DFT results

Task: estimate the r2SCAN on HSE06 geometries result for a Ta–Cl defect pair (TaZr–ClO) in monoclinic ZrO₂ [P2₁/c] (charge -1, spin 1/2, on the O site with 3 Zr at a mean 2.09 Å, about C1 symmetry, nucleus: Zr with 6 O at 2.03 to 2.26 Å and 1 Cl at 2.60 Å, 3.64 Å from the atom with the most spin) (remark: hardly checked against measurements for such a metal; this charge is never the stable one; the isotropic part lacks core polarization; in a test radical the isotropic part was over 25% off the all-electron value).
Answer: ⁹¹Zr anisotropic hyperfine coupling constant b (A∥ = a + 2b) -0.82 MHz

Task: estimate the PBEsol on HSE06 geometries result for In on Hf's site next to Zr on Hf's site in monoclinic HfO2 [P21/c] (charge 0, spin 1/2, about C1 symmetry, nucleus: Zr with 7 O at 2.02 to 2.27 Å, part of the defect, 3.87 Å from the atom with the most spin) (remark: the isotropic part lacks core polarization).
Answer: ⁹¹Zr anisotropic hyperfine coupling constant b (A∥ = a + 2b) -0.06 MHz

Task: estimate the r2SCAN on HSE06 geometries result for a N substitutional on O (NO) in zircon-type ZrSiO₄ (charge +2, spin 1/2, about C1 symmetry, nucleus: Zr with 7 O at 2.02 to 2.45 Å and 1 N at 2.21 Å, 2.21 Å from the atom with the most spin) (remark: a lower, rearranged state exists; the isotropic part lacks core polarization; in a test radical the isotropic part was over 25% off the all-electron value).
Answer: ⁹¹Zr anisotropic hyperfine coupling constant b (A∥ = a + 2b) -0.73 MHz

Task: estimate the PBEsol on HSE06 geometries result for a Si–Ga defect pair (SiHf–GaHf) in HfZrO₄ [Pc] (polar orthorhombic phase, Hf and Zr in alternate (001) planes, charge 0, spin 1/2, about C1 symmetry, nucleus: Zr with 7 O at 2.04 to 2.33 Å, 3.45 Å from the atom with the most spin) (remark: a lower, rearranged state exists; the isotropic part lacks core polarization).
Answer: ⁹¹Zr anisotropic hyperfine coupling constant b (A∥ = a + 2b) 0.20 MHz

Q: What does PBEsol on HSE06 geometries give for Zr on Si's site next to Zr on Si's site in alpha-quartz SiO2 [P3221] (charge +1, spin 1/2, about C1 symmetry, nucleus: Zr with 6 O at 1.90 to 2.83 Å, part of the defect, 2.17 Å from the atom with the most spin) (remark: the isotropic part lacks core polarization)?
A: The ⁹¹Zr anisotropic hyperfine coupling constant b (A∥ = a + 2b) is -0.19 MHz.